Compound & Space group & Theory & Result \\
\hline
LaGe & Cmcm & r²SCAN & average linear coefficient of thermal expansion (CTE) at 100 K 11.3 ppm/K; average linear coefficient of thermal expansion (CTE) at 200 K 13.4 ppm/K; average linear coefficient of thermal expansion (CTE) at room temperature 13.9 ppm/K; average linear coefficient of thermal expansion (CTE) at 400 K 14.1 ppm/K; average linear coefficient of thermal expansion (CTE) at 500 K 14.2 ppm/K \\
spinel Cu$_{2}$GeO$_{4}$ & - & r²SCAN & average linear coefficient of thermal expansion (CTE) at 100 K 5.0 ppm/K; average linear coefficient of thermal expansion (CTE) at 200 K 7.4 ppm/K; average linear coefficient of thermal expansion (CTE) at room temperature 8.4 ppm/K; average linear coefficient of thermal expansion (CTE) at 400 K 8.8 ppm/K; average linear coefficient of thermal expansion (CTE) at 500 K 9.0 ppm/K; average linear coefficient of thermal expansion (CTE) at 700 K 9.2 ppm/K \\
wolframite InTaO4 & P2/c & r²SCAN & average linear coefficient of thermal expansion (CTE) at 1000 K 5.7 ppm/K; average linear coefficient of thermal expansion (CTE) at 1300 K 5.8 ppm/K \\
Ga4AsP3 & P-43m & r²SCAN & average linear coefficient of thermal expansion (CTE) at 100 K 1.8 ppm/K; average linear coefficient of thermal expansion (CTE) at 200 K 4.6 ppm/K; average linear coefficient of thermal expansion (CTE) at room temperature 5.6 ppm/K; average linear coefficient of thermal expansion (CTE) at 400 K 6.1 ppm/K; average linear coefficient of thermal expansion (CTE) at 500 K 6.3 ppm/K; average linear coefficient of thermal expansion (CTE) at 700 K 6.5 ppm/K \\
MAX-phase Zr$_{2}$InN & - & r²SCAN & average linear coefficient of thermal expansion (CTE) at 1000 K 9.4 ppm/K; average linear coefficient of thermal expansion (CTE) at 1300 K 9.5 ppm/K \\
Cu2MgGeSe4 & I-42m & r²SCAN & average linear coefficient of thermal expansion (CTE) at 100 K 4.6 ppm/K; average linear coefficient of thermal expansion (CTE) at 200 K 8.2 ppm/K; average linear coefficient of thermal expansion (CTE) at room temperature 9.1 ppm/K; average linear coefficient of thermal expansion (CTE) at 400 K 9.5 ppm/K; average linear coefficient of thermal expansion (CTE) at 500 K 9.7 ppm/K; average linear coefficient of thermal expansion (CTE) at 700 K 9.9 ppm/K \\
Sr$_{4}$PtO$_{6}$ & R-3c, No. 167 & r²SCAN & average linear coefficient of thermal expansion (CTE) at 100 K 6.7 ppm/K; average linear coefficient of thermal expansion (CTE) at 200 K 10.4 ppm/K; average linear coefficient of thermal expansion (CTE) at room temperature 11.9 ppm/K; average linear coefficient of thermal expansion (CTE) at 400 K 12.6 ppm/K; average linear coefficient of thermal expansion (CTE) at 500 K 12.9 ppm/K; average linear coefficient of thermal expansion (CTE) at 700 K 13.2 ppm/K \\
rutile molybdenum dioxide & - & r²SCAN+U & average linear coefficient of thermal expansion (CTE) at 200 K 2.7 ppm/K; average linear coefficient of thermal expansion (CTE) at room temperature 4.1 ppm/K; average linear coefficient of thermal expansion (CTE) at 400 K 4.8 ppm/K; average linear coefficient of thermal expansion (CTE) at 500 K 5.2 ppm/K; average linear coefficient of thermal expansion (CTE) at 700 K 5.6 ppm/K; average linear coefficient of thermal expansion (CTE) at 1000 K 5.8 ppm/K \\
stannite-type CZTS & - & r²SCAN & average linear coefficient of thermal expansion (CTE) at 100 K 4.3 ppm/K; average linear coefficient of thermal expansion (CTE) at 200 K 8.3 ppm/K; average linear coefficient of thermal expansion (CTE) at room temperature 9.7 ppm/K; average linear coefficient of thermal expansion (CTE) at 400 K 10.2 ppm/K; average linear coefficient of thermal expansion (CTE) at 500 K 10.5 ppm/K; average linear coefficient of thermal expansion (CTE) at 700 K 10.7 ppm/K \\
niobium & - & r²SCAN & average linear coefficient of thermal expansion (CTE) at 1000 K 8.9 ppm/K; average linear coefficient of thermal expansion (CTE) at 1300 K 9.1 ppm/K \\
Hf$_{5}$Al$_{2}$C$_{3}$ & R-3m, No. 166 & r²SCAN & average linear coefficient of thermal expansion (CTE) at 1000 K 7.8 ppm/K; average linear coefficient of thermal expansion (CTE) at 1300 K 7.9 ppm/K \\
ZrTiAs & I4/mmm, No. 139 & r²SCAN & average linear coefficient of thermal expansion (CTE) at 100 K 4.5 ppm/K; average linear coefficient of thermal expansion (CTE) at 200 K 7.2 ppm/K; average linear coefficient of thermal expansion (CTE) at room temperature 7.9 ppm/K; average linear coefficient of thermal expansion (CTE) at 400 K 8.3 ppm/K; average linear coefficient of thermal expansion (CTE) at 500 K 8.4 ppm/K; average linear coefficient of thermal expansion (CTE) at 700 K 8.6 ppm/K \\